* monoclinic HfO2 (P21/c), Al on Hf's site next to interstitial Li: HSE06 (remark: some electrons of Al_Hf–Li_i(-1) may be the host's own) pair binding energy for (Al_Hf-Li_i)^-1 from Al_Hf^-1 + Li_i^0 (energy cost of separating the pair) 0.92 eV